Simulation summary

bixbyite scandium oxide, V_O-H_i complex, charge 0, C1 symmetry, local vibrational mode: the 2nd highest of 2
functional: r²SCAN
remark: the H fills the vacancy
harmonic frequency shift on replacing the defect's hydrogen with deuterium: -271.1 cm-1
ν(H)/ν(D) (harmonic, H → D at the defect): 1.373